First-principles data

an O vacancy with added H and F near the interface of SiO2 on Si(001) (model 2) (0.8 Å into the Si from interface 1) was studied in HISS (remark: one site in one model; shallow levels aren't counted), where its stable charge q for EV ≤ EF ≤ EC of Si equals 0.00 e.
Within HSE, Hf at the Zr position complexed with La at the Zr position in monoclinic zirconium dioxide (space group P2_1/c) (charge 0, spin 1/2, about C1 symmetry, nucleus: Zr with 7 O at 2.04 to 2.25 Å, 3.19 Å from the atom with the most spin) (remark: a lower, rearranged state exists; the isotropic part lacks core polarization) is found to have a Zr-91 spin-dipolar hyperfine constant A_dip (A∥ = A_iso + 2A_dip) of 0.16 MHz.
Within G0W0@ωB97X-D3(BJ)//ωB97X-D3(BJ), gaseous Ti(NEtMe)4 (name: tetrakis(ethylmethylamido)titanium) (remark: not checked against measurements) is found to have an electron binding energy of occupied level 13, numbered downward from the highest with degenerate levels taken together of 16.1 eV, an electron binding energy of occupied level 14, numbered downward from the highest with degenerate levels taken together of 18.8 eV, an electron binding energy of occupied level 15, numbered downward from the highest with degenerate levels taken together of 21.3 eV, an electron binding energy of occupied level 16, numbered downward from the highest with degenerate levels taken together of 23.5 eV and an electron binding energy of occupied level 17, numbered downward from the highest with degenerate levels taken together of 26.7 eV.
The reaction Ga-O + NH3 → Ga-NH2 + H-O of one molecule with one Ga-O bond in non-crystalline Ga2O3 (at one 1.88 Å bond picked as typical, with the attacked Ga bonded to 4 O, and the leaving O to 3 Ga at angles of 123° and 136° to the bond) was studied in r2SCAN+rVV10 (remark: this method missed its lab check on reaction energies; a learned potential made the glass; other bonds change too; the search is unsure in glasses with a metal; the attacked bond doesn't fully break), where its ΔGr (T = 25 °C, pi = 1 bar for every gas) equals 0.99 eV, its ΔGr (T = 400 °C, pi = 1 bar for every gas) equals 1.65 eV and its ΔGr (T = 900 °C, pi = 1 bar for every gas) equals 2.49 eV.
the conversion of Ru(acac)2(CO)2* to co-adsorbed Ru(acac)(CO)2* and acac* on Ru(10-15) covered beforehand with 8.9 H per nm² (1.69 nm² cell, acac: acetylacetonate) was studied in harmonic transition-state theory on rev-vdW-DF2 (remark: this method missed its lab check on clean surfaces' barriers; the barrier may be too high, as the path starts above the reactants' lowest state; any barrier to entering the layer is left out; DFT didn't follow the whole path; may be too fast, as any rise to the separated fragments isn't counted), where its log10(sr) at 300 °C, with sr the reactive sticking coefficient without blocking by the layer equals 0.0.
Within r2SCAN+rVV10, a surface Mo atom (bonded to 10 Mo, and to Si of the adsorbate; level with the adsorbate-free surface's top heavy atom; one of 2 alike) beside intact adsorbed SiF2 on Mo(110) (clean surface) (coverage 0.89 per nm²) is found to have a min. Mo-Mo bond distance of 2.69 Å, a longest Mo–Mo bond length of 3.18 Å and a distance from surface Mo to the bonded Si atom of the adsorbate of 2.45 Å.
Within r²SCAN, an O atom (bonded to 1 In and 2 Zn; 3.29 Å from the defect) at interstitial H (charge -1; as a hydroxyl; nearest metals Zn at 2.5 Å, Ga at 2.7 Å, Zn at 2.7 Å, In at 2.9 Å and In at 2.9 Å) in amorphous InGaZnO_x (In/Ga/Zn molar ratio 2/1/3) (remark: such values missed their lab check; a learned potential made the glass; it may ionize in a larger cell; metals trap two of the electrons, and in HSE06 such forms are almost never as stable as charge +1; includes a lasting rearrangement of the glass) is found to have a C_Q(¹⁷O) of 3.32 MHz and an electric field gradient asymmetry parameter of 0.43.
Within PBEsol ΔSCF on r2SCAN+rVV10 geometries, a Cl atom (bonded to Ge of the surface; accepting an H bond from O) of reacted HCl (split into Cl (on Ge) and H2O (with OH from the slab, with no bond to the surface)) on OH- and H-passivated Ge(100)-2×1 (one of each per dimer, OH lining one side of the row and H the other) (coverage 0.78 per nm²) (remark: not checked against measurements; other products may be lower) is found to have a Cl 2p3/2 BE shift (reference: Cl attached to H in HCl vapor) of -3.87 eV.
Within r²SCAN, N at the C position complexed with S at the C position in 4H-silicon carbide (4H polytype, charge +1, on the C site with 4 Si at 1.88 to 1.90 Å and the C site with 4 Si at 1.89 Å, atom: N with 4 Si at 1.82 to 2.06 Å, part of the defect) is found to have a ground-state Bader charge of N of -2.30 e.
a ferroelectric o-phase (Pca21) Hf0.5Zr0.5O2 (001) layer between two grounded Pd (111) contacts (8 cation planes thick, ordered alloy, fcc Pd strained to fit the film, abrupt single-domain model, polarization counted from cubic fluorite) was studied in LDA on r2SCAN+rVV10 geometries (remark: the same calculation in r2SCAN+rVV10 missed its lab check; the electrode is strained by up to 5.4%; includes any change in the interface's bonding), where its ΔφBn on switching P from pointing toward the electrode to pointing away from it equals -0.62 eV.
N on O's site in anatase TiO2 (space group I41/amd) (net spin 0 μB at charge +1 and 1 μB at charge 0, in a metastable form at charge +1) was studied in HSE (remark: one charge is never the lowest (negative U); a lower electronic state was found; such energies were too low in their lab check), where its Eem^vert (e⁻ capture, initial q = +1) equals 2.05 eV.
Vacancy-assisted Nb migration in dititanium nitride (space group P4_2/mnm) (on Ti's site, paired with a vacancy of Ti) was studied in optB86b-vdW on r2SCAN geometries (remark: the same calculation in r2SCAN missed its lab check), where its activation energy of diffusion at a fixed vacancy concentration equals 2.56 eV.
Within transition-state theory on r2SCAN+rVV10, the etch step *ReO3 + *Cl → ReO3Cl(g) (the Re is an adatom, and takes Cl from the terrace) on Re(0001) at a terrace loading of 5.7 Cl/nm² (1.05 nm² cell) (remark: not checked against measurements; a higher saddle may lie on the way; the products lie above the transition state) is found to have a log10[k(25 °C)/s⁻¹] for crossing the barrier of -13.7, a log10[k(250 °C)/s⁻¹] for crossing the barrier of -2.6 and a log10[k(600 °C)/s⁻¹] for crossing the barrier of 3.3.
Within HSE06 on r2SCAN geometries, an O atom (of a hydroxyl; neighbours Ga at 2.00 Å (which has 5 O), In at 2.23 Å (6 O), Ga at 2.26 Å (6 O); H at 0.981 Å; 0.98 Å from the defect) at interstitial H (charge +1; as a hydroxyl; nearest metals Ga at 2.4 Å, Ga at 2.6 Å, Ga at 2.7 Å, In at 2.8 Å and In at 2.9 Å) in amorphous In-Ga mixed oxide with a molar In-to-Ga ratio of 1:5 (remark: such values missed their lab check; a learned potential made the glass) is found to have a C_Q(¹⁷O) of -5.12 MHz and an electric field gradient asymmetry parameter of 0.64.
Within HSE, Zr at the Si position complexed with F in an interstitial position in low quartz (silicon dioxide) (charge 0, spin 1/2, about C1 symmetry, nucleus: Si with 4 O at 1.61 to 1.63 Å, 3.53 Å from the atom with the most spin) (remark: the isotropic part lacks core polarization) is found to have a ²⁹Si principal hyperfine coupling constant (smallest in magnitude) of 0.22 MHz, a ²⁹Si A-tensor principal component of second-largest magnitude of 0.36 MHz and a largest-magnitude principal value of the ²⁹Si hyperfine tensor of -0.79 MHz.
tungsten-doped rutile GeO2 (P42/mnm), 6.25% Ge-site substitution, 2.2×10²¹ cm⁻³ (periodic array of neutral dopants, at the undoped r2SCAN lattice, site symmetry mmm, no spin-orbit coupling) was studied in r²SCAN (remark: not checked against measurements; another form is close in energy, and other methods may prefer it; dopant states pin the Fermi level, so the carrier count is an estimate), where its percentage contribution of tungsten to the conduction band minimum (CBM) equals 1.0 % and its CBM spin splitting (minority − majority) equals 0.032 eV.